{"formula": "strontium-doped HfO2 in the polar Pca2_1 phase, Sr on 3.12% of cation sites with compensating V_O on 1.56% of O sites", "case": "stress-free, one quasi-random Hf31SrO63 cell, uniform polarization reversal through the tetragonal structure", "xc": "HSE06 on r2SCAN+rVV10 geometries", "remark": "not checked against measurements", "transition-state energy for polarization switching, relative to the initial polar state [meV per formula unit]": 68.6}
{"formula": "gas-phase reaction BMe2(nBu) → BHMe2 + C4H8", "case": "C4H8: 1-butene", "xc": "ωB97M(2)//PBE0-D3(BJ)", "remark": "not checked against measurements", "reaction enthalpy ΔHr at T = 298 K [kJ mol⁻¹]": 129.8}
{"formula": "α-cristobalite SiO2(101) with 4.9 Si-CH3 per nm²", "case": "surface Si atom (bonded to 3 O, and to O of the adsorbate; 2.3 Å below the adsorbate-free surface's top heavy atom) beside reacted N2O (turned into CH3N2O (with CH3 from the slab, on Si)), coverage 0.61 per nm²", "xc": "HSE06 ΔSCF on r2SCAN+rVV10 geometries", "remark": "its lab check passed, but had no case like this; other products may be lower", "Si 2p3/2 BE (vs. E_vac of the adsorbate-free surface, one-point calibration to experiment) [eV]": 107.56, "binding energy offset of the silicon 2p3/2 photoemission peak from the substrate's own peak [eV]": 0.10}
{"formula": "a-InGaZnO4 at a low density of 4.75 g/cm³", "case": "O atom (bonded to 2 Ga and 1 Zn at 1.83 to 2.00 Å), defect-free, quenched sample 3", "xc": "LAK on r2SCAN geometries", "remark": "such values missed their lab check; a learned potential made the glass", "electric quadrupole coupling constant C_Q of the O-17 nucleus [MHz]": 5.32}
{"formula": "2×1 reconstruction of the Si0.5Ge0.5 (100) surface terminated with one hydrogen per dimerized atom", "case": "reaction Mo(CO)6 → Mo(CO)5* + CO, 1.22 nm² cell", "xc": "rev-vdW-DF2//r2SCAN+rVV10", "remark": "r2SCAN+rVV10 missed its lab check on barriers; one random arrangement of the alloy", "activation energy from the adsorbed state [eV]": 1.36, "TS energy relative to separated reactants [eV]": 1.00}
{"formula": "Si(111) covered by 1 ML H (one per top Si atom)", "case": "etch step (*Si)SiBr3 + Br2(g) → *SiBr + SiBr4(g) (Br2 breaking the last Si-Si back bond), 1.15 nm² cell", "xc": "transition-state theory on r2SCAN+rVV10", "remark": "this method missed its lab check on barriers; a lower path may exist", "lg(r/s⁻¹) per free surface site at 25 °C, starting from the gas at a pressure of 1 Torr": -17.0, "lg(r/s⁻¹) per free surface site at 250 °C, starting from the gas at a pressure of 1 Torr": -8.9, "lg(r/s⁻¹) per free surface site at 600 °C, starting from the gas at a pressure of 1 Torr": -4.4, "log10 of the rate constant (s⁻¹) from the adsorbed state at 25 °C": -11.8, "log10 of the rate constant (s⁻¹) from the adsorbed state at 250 °C": -1.5, "log10 of the rate constant (s⁻¹) from the adsorbed state at 600 °C": 4.0}
{"formula": "the gas-phase dissociation SiH2F⁺ → SiH2 + F⁺", "xc": "ωB97M-V//ωB97X-D3(BJ)", "remark": "not checked against measurements", "dissociation energy at 0 K [eV]": 14.73}
{"formula": "hydroxylated (-111) surface of monoclinic HfO2 with 2.3 terminal and 2.3 bridging OH groups per nm²", "case": "C atom (in C5MoO5; bonded to O and Mo; C-O 1.15 Å, C-Mo 1.97 Å) of the adsorbed product of the step Mo(CO)6 → Mo(CO)5* + CO, coverage 0.76 per nm²", "xc": "r2SCAN+rVV10", "remark": "the product may have lower forms", "vertical position with respect to the top non-H surface atom prior to adsorption [angstrom]": 3.3}
{"formula": "one Pt atom on free-standing nanoporous graphene with a pore made by removing one carbon hexagon, its 6 rim atoms replaced by N", "case": "where it lands", "xc": "r2SCAN+rVV10", "remark": "this method missed its lab check", "distance from the sheet's mid-plane [angstrom]": 0.00}
{"formula": "interstitial O in amorphous In-Zn oxide (In:Zn = 1:1)", "case": "at a site where it rests at charge 0 as a peroxide ion, with O bonded to In at 2.19 Å, In at 2.23 Å, In at 2.30 Å, and O bonded to Zn at 1.99 Å, In at 2.27 Å", "xc": "DFT-r2SCAN", "remark": "a learned potential made the glass; not checked against measurements, and a related check on crystals missed; one site in one model; includes a lasting rearrangement of the glass", "charge-state transition level (0/2−) referenced to the VBM [eV]": 0.23}
{"formula": "amorphous InGaZn4O7 with an amorphous Al2O3 overlayer", "case": "Zn atom (bonded to 5 O at 1.96 to 2.25 Å; 2.4 Å into the amorphous InGaZn4O7 from the interface) in a stack", "xc": "r2SCAN ΔSCF on HSE06 geometries", "remark": "atoms' shifts narrowly missed their lab check; one small model of the interface", "Zn 2p CLS vs. mean BE inside a-InGaZn4O7 [eV]": -0.24}
{"formula": "the aqueous cleavage of the Al-N bond of [Al(OH)3-NH2]⁻ (a cluster model of AlN in an alkali) by HF", "case": "3 further explicit waters, etchant at 1 mol/L, a path on which the metal first binds the new group", "xc": "ωB97M-V/SMD//B3LYP-D4", "remark": "this method missed its lab check; the metal has fewer neighbors than in many solids, so may react far more easily than its film; the metal may hold too few waters; ωB97M-V's barriers on metals are below measured ones", "ΔG‡ at 25 °C (maximum rise in G from the reactants or any prior minimum) [kJ mol⁻¹]": 11.5, "decadic logarithm of the Eyring–Polanyi rate per bond in s⁻¹ at 25 °C with etchant at 1 mol dm⁻³": 10.8}